First-principles data

NiAs-type MnSe (P63/mmc), +2% biaxial strain in the (0001) plane; SevenNet-l3i5 (machine-learned potential); strain energy: 5.610 meV/atom; average in-plane stress (tensile positive): 2.335 GPa
AgWO3 (Pm-3m); optB86b-vdW; density of electronic states g(E) within roughly 0.2 eV on either side of the Fermi level: 0.235 states/eV per atom